{"formula": "N_O near the a-SiO2/a-InGaZnO4 interface (model 2)", "case": "z = 1.5 Å into amorphous InGaZnO4, with z = 0 at interface 1", "xc": "TASK", "remark": "one site in one model; the glass itself may hold the carrier; the defect moves or rebonds away from this site; includes a wider rearrangement of the stack; a lower state of another sort isn't counted; an unsure charge correction; the same calculation in HSE06 missed its lab check", "transition level above valence band of amorphous InGaZnO4 (+5/+4) [eV]": 0.73}
{"formula": "near-interface C_O plus H in an a-HfO2/a-InGaZnO4 stack", "case": "z = 6.7 Å into amorphous InGaZnO4, with z = 0 at interface 1", "xc": "HSE06", "remark": "one site in one model; one charge is only metastable; the glass itself may hold the carrier; the passivant doesn't stay bonded at the defect; a nearby site is lower; a lower state of another sort isn't counted; includes a wider rearrangement of the stack; an unsure charge correction; this method missed its lab check", "transition level above valence band of amorphous InGaZnO4 (+7/+5) [eV]": 3.03}
{"formula": "N replacing O near the interface of an amorphous Al2O3 layer on amorphous InGaZnO4", "case": "2.7 Å deep in the a-InGaZnO4 layer measured from interface 2, bonded to 1 Ga, 2 In and 1 Zn", "xc": "TASK", "remark": "one site in one model; a metastable level in HSE06; a nearby site is lower; a lower state of another sort isn't counted; includes a wider rearrangement of the stack; an unsure charge correction; the same calculation in HSE06 missed its lab check", "transition level above valence band of amorphous InGaZnO4 (+3/+2) [eV]": 1.13}